Calculated properties

r2SCAN run on non-crystalline Sn0.75Al0.17Ga0.08O1.88 (remark: a learned potential made the glass) finished: static dielectric constant = 13.975
r²SCAN+rVV10 run on non-crystalline silicon-carbon-nitrogen-hydrogen (8 at.% Si, 63 at.% C, 7 at.% N and 22 at.% H, mass density 1.987 g cm⁻³) (remark: a learned potential made the glass) finished: Cahill-Pohl minimum thermal conductivity at 300 K = 1.7 W/(m K), Cahill-Pohl minimum thermal conductivity at high temperature = 2.5 W/(m K), longitudinal speed of sound = 9.03 km/s, transverse speed of sound = 5.19 km/s